At the BEEF-vdW level, NbNi₂ (space group P6₃/mmc) shows a mean density of states in a window of roughly ±0.4 eV centred on EF of 1.379 states/eV per atom.
According to PBEsol, a neutral iron monovacancy (VFe) (next to 3 Fe and 7 Ga) in ScFe₅Ga₇ (space group Cm) (26 atoms/cell) has a mean density of states in a window of roughly ±0.4 eV centred on EF of 0.640 states/eV per atom, a spin polarization ratio near the Fermi energy of -16.21 %, a total spin moment per cell of 14.36 Bohr magnetons and a largest atomic spin magnetic moment of 2.093 Bohr magnetons.
At the r²SCAN level, a neutral iron monovacancy (VFe) (next to 2 Fe and 10 Pd) in Fe₃Pd₅ (space group Cmmm) (32 atoms/cell) shows a mean density of states in a window of roughly ±0.4 eV centred on EF of 0.677 states/eV per atom, a spin polarization ratio near the Fermi energy of -59.24 %, a total spin moment per cell of 43.37 Bohr magnetons and a largest atomic spin magnetic moment of 3.493 Bohr magnetons.
According to PBEsol, zirconium incorporated on the titanium sublattice (ZrTi) in TiCuAl₅ (space group R3m) (1/4 substitution) has a mean density of states in a window of roughly ±0.4 eV centred on EF of 0.563 states/eV per atom.
According to optPBE-vdW, arsenic incorporated on the silicon sublattice (AsSi) (next to 6 Pt and 3 Ti) in Ti₃Pt₄Si₄ (space group C2/m) (1/12 substitution) has a mean density of states in a window of roughly ±0.4 eV centred on EF of 0.572 states/eV per atom.
At the r2SCAN+D3(BJ)-ATM level, a neutral molybdenum monovacancy (VMo) in MoPd₅ (space group Cmmm) (36 atoms/cell) shows a mean density of states in a window of roughly ±0.4 eV centred on EF of 0.915 states/eV per atom.
According to r²SCAN, UCu₂As₂ (space group P-3m1) has a mean density of states in a window of roughly ±0.4 eV centred on EF of 0.530 states/eV per atom, a spin polarization ratio near the Fermi energy of 70.80 % and a largest atomic spin magnetic moment of 2.136 Bohr magnetons.
According to r2SCAN+D3(BJ)-ATM, antimony incorporated on the niobium sublattice (SbNb) in Na₂NbF₆ (space group P4₂/mnm) (1/4 substitution) has a mean density of states in a window of roughly ±0.4 eV centred on EF of 0.666 states/eV per atom.
At the PBEsol level, Ba₂Cu₂Cr₂Te₅S (space group Pm) shows a mean density of states in a window of roughly ±0.4 eV centred on EF of 0.213 states/eV per atom, a spin polarization ratio near the Fermi energy of 56.86 % and a largest atomic spin magnetic moment of 3.025 Bohr magnetons.
According to PBEsol, titanium incorporated on the vanadium sublattice (Ti_{V}) in V₂Ir₉Zn (space group P4/mmm) (1/8 substitution) has a mean density of states in a window of roughly ±0.4 eV centred on EF of 0.787 states/eV per atom.
According to HISS, a neutral Cu vacancy in Pd4CuIn (space group C2/m) (36-atom cell) has a mean density of states in a window of roughly ±0.4 eV centred on EF of 0.256 states/eV per atom.
According to PBEsol+SOC, iron incorporated on the aluminum sublattice (FeAl) (11-fold site) in Cu₂Al₃ (space group P-3m1) (1/18 substitution) has a mean density of states in a window of roughly ±0.4 eV centred on EF of 0.309 states/eV per atom, a total spin moment per cell of 1.751 Bohr magnetons, a largest atomic spin magnetic moment of 1.922 Bohr magnetons and a magnitude of the largest atomic orbital magnetic moment of 0.090 Bohr magnetons.